First-principles data

compound	symmetry	system	theory	result
TiW	Cmmm	-	DFT-r2SCAN	K0 202 GPa
calcite-type iron borate	R3̄c	temperature: 300	r2SCAN+U	r2SCAN+U BTE 4ph share of heat-carrying phonon scattering at room temperature 3.8 %; Λ50 (r2SCAN+U phonon BTE, 300 K) 36.4 nm